DFT results

* gas-phase reaction MoCl5 + Si(OH)(OSiH3)3 → Mo(OSi(OSiH3)3)Cl4 + HCl, second reactant: a molecular model of a lone silanol; surface modeled: silica: ωB97X-D3(BJ) entropy of reaction at 298 K and 1 bar -65.9 J/(mol K), change in zero-point energy on reaction -7.3 kJ mol⁻¹